Simulation summary

VMo3O6 [Pc, no. 7]; r2SCAN+U; calculated density 6.24 g cm⁻³; energy relative to competing phases 13 meV atom⁻¹
CuAlP2Se6 [P-31c, no. 163]; r2SCAN+rVV10; energy relative to competing phases 6 meV atom⁻¹
Li2Mo3S4 [P1, no. 1]; DFT (PBE); V/N 16.5 Å^3/atom
Li5V3Te7O30 [P1, no. 1]; r2SCAN meta-GGA; formation enthalpy -1.56 eV/atom